Simulation summary

We ran r2SCAN+U on Ra2MnF6 in P-3m1 and found that its minimum Mn–F interatomic distance is 2.11 Å and its minimum Ra–F interatomic distance is 2.82 Å.

When CaZnGa in P63/mmc is calculated with DFT-r2SCAN, the bulk resistivity times mean free path along the axis where the product is largest is 18.6 ×10⁻¹⁶ Ω m².

When TaW3 in R-3m is calculated with DFT-r2SCAN, the interband contribution to ε_2 at 0.5 eV is 57, the interband contribution to ε_2 at 0.75 eV is 33, the interband contribution to ε_2 at 1 eV is 31, the interband contribution to ε_2 at 1.25 eV is 32, the interband contribution to ε_2 at 1.5 eV is 31 and the interband contribution to ε_2 at 2 eV is 24.

We ran DFT-r2SCAN on FeAlSi in I4mm and found that its mean net atomic charge of Fe from Bader analysis is -1.08 e, its mean net atomic charge of Al from Bader analysis is 1.97 e and its mean net atomic charge of Si from Bader analysis is -0.89 e.